{"formula": "orthorhombic K2NaLi3Ni2O4", "sg": "C222, no. 21", "xc": "PBEsol", "remark": "doubtful: the cell and its end members may not have kept one structure", "energy of mixing from KNa2NiO2 and KLi2NiO2 in the I4/mmm structure [meV/atom]": 12.52}